We ran r²SCAN+rVV10 on the reaction Hf(NMe2)4 → HfC8H24N4(H)* (in which the surface's O-H bond parts, with what it took from the surface in brackets; Hf(NMe2)4 = tetrakis(dimethylamido)hafnium) at a full inhibitor layer of benzotriazole (bound by benzotriazole + OH* → C6H4N3* + H2O; 4.2 per nm²) on a-HfO₂ (6.7 OH/nm²) (1.19 nm² surface unit cell) (remark: not checked against measurements; a product has no bond to the surface, and might desorb; includes a rearrangement of the surface; one patch of a glass that a learned potential made; other bonds change too; the inhibitors move aside, over an unknown barrier) and found that its ΔE, separated reactants → adsorbed products is -1.03 eV.
When the reaction [C4H9S]* + AlH3(NMe3) → [C4H9S]AlH3* + NMe3 (AlH3(NMe3) = trihydrido(trimethylamine)aluminium) at a full inhibitor layer of butanethiol (bound by BuSH → C4H9S* + ½ H2; 6.1 per nm²) on bare Cu(111) (1.48 nm² cell, gas at 10 Pa) is calculated with transition-state theory on optB88-vdW//r²SCAN+rVV10 (remark: not checked against measurements; a higher saddle may lie on the way; with estimated vibrations), the log k (base 10, k in s⁻¹) for the surface reaction from the adsorbed state at 250 °C is -11.6.
We ran r²SCAN+rVV10 on the reaction C2H5S2* → C2H4S + S* + H* at a full inhibitor layer of 1,2-ethanedithiol (bound by ethanedithiol → C2H5S2* + ½ H2; 3.4 per nm²) on pristine TiN(100) (1.78 nm² surface unit cell) (remark: this method missed its lab check on layers' densities and losses) and found that its kinetic barrier is 2.34 eV, its heat of reaction at the DFT energy level (ΔE), to adsorbed products is 1.61 eV, its E_rxn, separated final state is 2.65 eV and its gaseous product desorption energy is 1.04 eV.
When the reaction [C6H6N]* + HfCl4 → Cl* + [C6H6N]HfCl3* at a full inhibitor layer of aniline (bound by aniline → C6H6N* + ½ H2; 3.9 per nm²), less one molecule per cell, on Mo(110), with half a layer of O in threefold hollows (2×1) (1.82 nm² cell, gas at 10 Pa) is calculated with transition-state theory on rev-vdW-DF2//r²SCAN+rVV10 (remark: not checked against measurements; from a constrained structure, not a true saddle; the top may be a constrained point on the way into the layer; with estimated vibrations), the log k (base 10, k in s⁻¹) for the surface reaction from the adsorbed state at 250 °C is 5.2.